First-principles data

Compound & Symmetry & System & Theory & Remark & Result \\
\hline
Pb3SiC2 & - & fluorine atom occupying a carbon lattice site (4-fold site) in a sheet, 1/8 substitution & PBE & doubtful & density of electronic states g(E) within roughly 0.4 eV on either side of the Fermi level 0.318 states/eV per atom \\
ordered In0.4Ga0.4Al0.2As & R3m, no. 160 & (11-20) surface plane, thickness t = 8.4 Å & LDA & doubtful: it includes the strain energy of another functional's geometry & surface energy σ 0.70 J m-2 \\